First-principles data

formula	symmetry	system	functional	result
ZrBeSi	Cmcm	under +0.75% of biaxial strain in the (10-10) plane (on the ordered crystal's own axes)	PBEsol	length of lattice vector a 3.743 Å; b-axis lattice constant 6.414 Å; lattice parameter c 7.211 Å
WMoS4	P-3m1	-	PBE+D3(BJ)	length of lattice vector a 3.151 Å; lattice parameter c 24.20 Å